First-principles data

Si: the Si(001) surface with 2 B and 4 H added, structure dadbec
functional: PBEsol
E_rel (start = 0): -2.74 eV

HfO2: monoclinic HfO2 with 1 Ti added, and 1 Hf and 1 O removed, structure 601279
functional: PBEsol
E_rel (start = 0): -0.17 eV